First-principles data

Task: estimate the PET-OMat-S (machine-learned potential) result for MgGa2Se4 (magnesium gallium selenide) [P-42m, no. 111].
Answer: second-order elastic constant C44 22.52 GPa, Poisson's ratio (Voigt–Reuss–Hill average) 0.272, longitudinal acoustic velocity (polycrystalline average) 3.866 km s⁻¹, isotropic aggregate VS 2.163 km s⁻¹ and elastic Debye temperature θD 241.4 K

Q: What does DFT-PBEsol give for Ag3Bi2Na3 [R-3m, no. 166]?
A: The second-order elastic constant C44 is 9.45 GPa, the Poisson's ratio (Voigt–Reuss–Hill average) is 0.298, the longitudinal acoustic velocity (polycrystalline average) is 2.621 km s⁻¹, the isotropic aggregate VS is 1.407 km s⁻¹, the elastic Debye temperature θD is 158.5 K and the median optical transition energy is 1.583 eV.

Q: What does PET-OMat-S (machine-learned potential) give for Ga5Bi2AsSb2 [I-4m2]?
A: The second-order elastic constant C44 is 33.53 GPa, the Poisson's ratio (Voigt–Reuss–Hill average) is 0.240, the longitudinal acoustic velocity (polycrystalline average) is 3.551 km s⁻¹, the isotropic aggregate VS is 2.078 km s⁻¹ and the elastic Debye temperature θD is 220.4 K.

Task: estimate the MACE-MPA-0 (machine-learned potential) result for Sc3Au2Ag [P4/mmm].
Answer: second-order elastic constant C44 45.88 GPa, Poisson's ratio (Voigt–Reuss–Hill average) 0.295, longitudinal acoustic velocity (polycrystalline average) 3.825 km s⁻¹, isotropic aggregate VS 2.064 km s⁻¹ and elastic Debye temperature θD 252.5 K

Q: What does PET-OMAD-S (machine-learned potential) give for La4Zn3 [R-3, no. 148]?
A: The second-order elastic constant C44 is 4.65 GPa, the Poisson's ratio (Voigt–Reuss–Hill average) is 0.420, the longitudinal acoustic velocity (polycrystalline average) is 2.911 km s⁻¹, the isotropic aggregate VS is 1.083 km s⁻¹ and the elastic Debye temperature θD is 124.5 K.

Q: What does SevenNet-0 (machine-learned potential) give for Ag5SbSn [P4/mmm, no. 123] (remark: doubtful: it relaxed to a cell whose proportions differ from the given one's by over 8%)?
A: The second-order elastic constant C44 is 16.50 GPa, the Poisson's ratio (Voigt–Reuss–Hill average) is 0.407, the longitudinal acoustic velocity (polycrystalline average) is 3.171 km s⁻¹, the isotropic aggregate VS is 1.255 km s⁻¹ and the elastic Debye temperature θD is 152.4 K.

Q: What does MACE-MPA-0 (machine-learned potential) give for Ag2NiY3 [P4/mmm, no. 123]?
A: The second-order elastic constant C44 is 25.49 GPa, the Poisson's ratio (Voigt–Reuss–Hill average) is 0.322, the longitudinal acoustic velocity (polycrystalline average) is 3.951 km s⁻¹, the isotropic aggregate VS is 2.025 km s⁻¹ and the elastic Debye temperature θD is 238.3 K.

Q: What does MACE-MPA-0 (machine-learned potential) give for AsC2Fe4Se [P-6m2, no. 187]?
A: The second-order elastic constant C44 is 4.69 GPa and the Poisson's ratio (Voigt–Reuss–Hill average) is 0.411.

Q: What does PET-MAD-S 1.6+D3(BJ) (machine-learned potential) give for CdCl6InRb [P312, no. 149]?
A: The second-order elastic constant C44 is 9.06 GPa, the Poisson's ratio (Voigt–Reuss–Hill average) is 0.325, the longitudinal acoustic velocity (polycrystalline average) is 2.955 km s⁻¹, the isotropic aggregate VS is 1.504 km s⁻¹ and the elastic Debye temperature θD is 160.3 K.

Q: What does SevenNet-0+D3(BJ) (machine-learned potential) give for F6Rb2Re [P-3m1, no. 164] (lattice fixed to that of K2ReF6)?
A: The second-order elastic constant C44 is 19.68 GPa, the Poisson's ratio (Voigt–Reuss–Hill average) is 0.332, the longitudinal acoustic velocity (polycrystalline average) is 3.619 km s⁻¹, the isotropic aggregate VS is 1.813 km s⁻¹ and the elastic Debye temperature θD is 243.9 K.

Q: What does MACE-MPA-0 (machine-learned potential) give for Mg6Pt2Ag [P-3m1]?
A: The second-order elastic constant C44 is 15.71 GPa, the Poisson's ratio (Voigt–Reuss–Hill average) is 0.369, the longitudinal acoustic velocity (polycrystalline average) is 3.832 km s⁻¹, the isotropic aggregate VS is 1.744 km s⁻¹ and the elastic Debye temperature θD is 223.6 K.

Task: estimate the EAM (force field) result for CoFe2Ni2Pd3 [R3m, no. 160].
Answer: second-order elastic constant C44 46.45 GPa, Poisson's ratio (Voigt–Reuss–Hill average) 0.355, longitudinal acoustic velocity (polycrystalline average) 4.814 km s⁻¹, isotropic aggregate VS 2.283 km s⁻¹ and elastic Debye temperature θD 327.0 K